When an O atom (bonded to 1 In and 2 Ga; 2.74 Å from the defect) (the lower in coupling of 2 such) at interstitial H (charge -1; as H on metal; nearest metals In at 1.9 Å, In at 2.0 Å, Ga at 3.0 Å, Ga at 3.2 Å and In at 3.4 Å) in amorphous In-Ga-Zn-O (In:Ga:Zn = 2:3:1) is calculated with HSE06 on r2SCAN geometries (remark: such values missed their lab check; a learned potential made the glass; the structure isn't a minimum in HSE06; usually not the lowest form at this charge), the C_Q (e²qQ/h) of ¹⁷O is 3.85 MHz.
We ran HSE06 on r2SCAN geometries on an O atom (bonded to 1 In and 2 Ga; to 1 In and 1 Ga without the defect; 2.64 Å from the defect) at interstitial H (charge -1; as H on metal; nearest metals Ga at 1.5 Å, Ga at 2.5 Å, Ga at 3.0 Å, Ga at 3.1 Å and Ga at 3.3 Å) in indium gallium oxide (amorphous, 1 In per 2 Ga) (remark: such values missed their lab check; a learned potential made the glass; usually not the lowest form at this charge) and found that its C_Q (e²qQ/h) of ¹⁷O is 5.72 MHz.
When an O atom (bonded to 1 In, 2 Ga and 1 Zn; 2.88 Å from the defect) at an O vacancy holding one H (charge -1; as H on metal; the missing O was bonded to 2 In and 1 Zn; nearest metals In at 1.5 Å, In at 1.8 Å, Zn at 2.1 Å, Ga at 3.3 Å and Zn at 3.5 Å) in low-density amorphous InGaZnO4 (5.24 g/cm³) is calculated with HSE06 on r2SCAN geometries (remark: such values missed their lab check; a learned potential made the glass; it may ionize in a larger cell; metals trap two of the electrons, and in HSE06 such forms are almost never as stable as charge +1), the C_Q (e²qQ/h) of ¹⁷O is 4.25 MHz.
We ran LAK on r2SCAN geometries on an O atom (bonded to 1 Ga and 2 Zn; 2.99 Å from the defect) at an O vacancy (charge +2; the missing O was bonded to 1 Ga and 2 Zn; nearest metals Zn at 2.4 Å, Ga at 2.4 Å, Zn at 3.0 Å, Zn at 3.2 Å and Zn at 3.5 Å) in gallium zinc oxide (amorphous, 1 Ga per 2 Zn) (remark: such values missed their lab check; a learned potential made the glass) and found that its C_Q (e²qQ/h) of ¹⁷O is 5.35 MHz.
When an O atom (bonded to 1 In and 2 Ga; to 1 In and 3 Ga without the defect; 3.13 Å from the defect) at an O vacancy (charge 0; the missing O was bonded to 3 Ga; nearest metals Ga at 1.5 Å, Ga at 2.0 Å, Ga at 2.1 Å, In at 3.5 Å and Ga at 3.7 Å) in indium gallium oxide (amorphous, 1 In per 5 Ga) is calculated with LAK on r2SCAN geometries (remark: such values missed their lab check; a learned potential made the glass), the C_Q (e²qQ/h) of ¹⁷O is 3.39 MHz.
When an O atom (bonded to 4 In; 3.00 Å from the defect) at an O vacancy holding one H (charge -1; as H on metal; the missing O was bonded to 3 In; nearest metals In at 1.9 Å, In at 2.0 Å, In at 3.4 Å, In at 3.5 Å and Zn at 3.5 Å) in amorphous In-Zn oxide (In:Zn = 5:1) is calculated with r2SCAN (remark: such values missed their lab check; a learned potential made the glass; it may ionize in a larger cell; metals trap two of the electrons, and in HSE06 such forms are almost never as stable as charge +1), the C_Q (e²qQ/h) of ¹⁷O is -2.59 MHz and the quadrupole asymmetry parameter η is 0.27.
We ran r2SCAN on an O atom (bonded to 4 In at 2.09 to 2.36 Å) in indium gallium oxide (amorphous, 3 In per 1 Ga) (defect-free, quenched sample 8) (remark: such values missed their lab check; a learned potential made the glass) and found that its C_Q (e²qQ/h) of ¹⁷O is -2.32 MHz and its quadrupole asymmetry parameter η is 0.46.
We ran HSE06 on r2SCAN geometries on an O atom (bonded to 3 Ga and 1 Zn at 1.83 to 2.13 Å) in gallium zinc oxide (amorphous, 5 Ga per 1 Zn) (defect-free, quenched sample 6) (remark: such values missed their lab check; a learned potential made the glass) and found that its C_Q (e²qQ/h) of ¹⁷O is -2.36 MHz.
We ran r2SCAN on an O atom (bonded to 3 In and 1 Zn; 1.78 Å from the defect) at interstitial H (charge -1; as a hydroxyl; nearest metals Zn at 2.4 Å, In at 2.6 Å, In at 2.7 Å, Zn at 2.8 Å and In at 2.9 Å) in amorphous In-Zn oxide (In:Zn = 2:1) (remark: such values missed their lab check; a learned potential made the glass; it may ionize in a larger cell; metals trap two of the electrons, and in HSE06 such forms are almost never as stable as charge +1; includes a lasting rearrangement of the glass) and found that its C_Q (e²qQ/h) of ¹⁷O is 1.71 MHz and its quadrupole asymmetry parameter η is 0.84.
When an O atom (bonded to 1 In and 3 Zn at 1.97 to 2.18 Å) (the higher in coupling of 2 such) in indium zinc oxide (amorphous, 1 In per 5 Zn) (defect-free, quenched sample 3) is calculated with HSE06 on r2SCAN geometries (remark: such values missed their lab check; a learned potential made the glass), the C_Q (e²qQ/h) of ¹⁷O is 1.63 MHz.
When an O atom (bonded to 2 Ga and 1 Zn; 2.78 Å from the defect) at an O vacancy with one H 3.6 Å away (charge -1; as H on metal; the missing O was bonded to 1 Ga and 3 Zn; the metals nearest to the vacant site are Zn at 1.2 Å, Ga at 1.6 Å, Zn at 2.4 Å, Ga at 3.0 Å and Ga at 3.5 Å) in amorphous In-Ga-Zn oxide (In:Ga:Zn = 1:3:2) is calculated with HSE06 on r2SCAN geometries (remark: such values missed their lab check; a learned potential made the glass; metals trap two of the electrons, and in HSE06 such forms are almost never as stable as charge +1), the C_Q (e²qQ/h) of ¹⁷O is 5.21 MHz.
When an O atom (bonded to 3 In and 1 Ga; 3.65 Å from the defect) at an O vacancy (charge 0; the missing O was bonded to 2 In and 2 Ga; nearest metals Ga at 1.3 Å, In at 1.9 Å, In at 2.2 Å, Ga at 2.6 Å and Ga at 3.6 Å) in amorphous In-Ga oxide (In:Ga = 1:1) is calculated with LAK on r2SCAN geometries (remark: such values missed their lab check; a learned potential made the glass), the C_Q (e²qQ/h) of ¹⁷O is -3.15 MHz.
We ran r2SCAN on an O atom (bonded to 1 In, 1 Ga and 1 Zn; to 1 In, 1 Ga and 2 Zn without the defect; 3.40 Å from the defect) at an O vacancy (charge +2; the missing O was bonded to 3 In and 1 Zn; nearest metals Zn at 2.4 Å, In at 2.4 Å, In at 2.5 Å, In at 2.7 Å and In at 2.9 Å) in amorphous In-Ga-Zn-O (In:Ga:Zn = 1:3:6) (remark: such values missed their lab check; a learned potential made the glass; includes a lasting rearrangement of the glass) and found that its C_Q (e²qQ/h) of ¹⁷O is 4.87 MHz and its quadrupole asymmetry parameter η is 0.23.
When an O atom (bonded to 2 In and 2 Ga; 2.57 Å from the defect) at an O vacancy holding one H (charge +1; as H on metal; the missing O was bonded to 2 In and 1 Ga; nearest metals Ga at 1.8 Å, In at 2.2 Å, In at 2.3 Å, In at 3.6 Å and Ga at 3.7 Å) in amorphous In-Ga-Zn-O (In:Ga:Zn = 3:2:1) is calculated with LAK on r2SCAN geometries (remark: such values missed their lab check; a learned potential made the glass), the C_Q (e²qQ/h) of ¹⁷O is 0.97 MHz.
We ran r2SCAN on an O atom (bonded to 4 In; 3.08 Å from the defect) at interstitial H (charge +1; as a hydroxyl; nearest metals In at 2.4 Å, In at 2.6 Å, In at 2.7 Å, In at 2.8 Å and In at 3.1 Å) in amorphous In-Ga-Zn oxide (In:Ga:Zn = 10:1:1) (remark: such values missed their lab check; a learned potential made the glass; the sign means little, as η is near 1) and found that its C_Q (e²qQ/h) of ¹⁷O is -2.43 MHz and its quadrupole asymmetry parameter η is 0.90.
When an O atom (bonded to 2 Ga and 1 Zn; 3.23 Å from the defect) (the lower in coupling of 2 such) at an O vacancy with one H 2.4 Å away (charge -1; as H on metal; the missing O was bonded to 1 Ga and 2 Zn; the metals nearest to the vacant site are Ga at 1.4 Å, Zn at 1.6 Å, Zn at 1.7 Å, Ga at 3.3 Å and Ga at 3.4 Å) in gallium zinc oxide (amorphous, 1 Ga per 1 Zn) is calculated with HSE06 on r2SCAN geometries (remark: such values missed their lab check; a learned potential made the glass; metals trap two of the electrons), the C_Q (e²qQ/h) of ¹⁷O is 5.03 MHz.